First-principles data

| Compound | Symmetry | Functional | Surface energy [J/m2] |
|---|---|---|---|
| MnB₂ (210) surface | Pnma, #62 | r²SCAN | 2.29 |
| MgSnBi₂ (102) surface | I4̄2d, #122 | r²SCAN+rVV10 | 0.51 |
| SrO₂ (001) surface | I4/mmm, #139 | r²SCAN+U+rVV10 | 0.47 |
| MgTi₃N (100) surface | Pm3̄m, #221 | r²SCAN | 1.80 |
| RbZnH₂ (211) surface | P4/mbm, #127 | r²SCAN+rVV10 | 0.16 |
| MgZn(CN₂)₂ (110) surface | I2₁2₁2₁, #24 | r²SCAN | 0.42 |
| Pd₂AuAl (110) surface | P4/mmm, #123 | r²SCAN | 1.37 |
| MgSn₂WO₆ (0001) surface | R3, #146 | r²SCAN | 0.03 |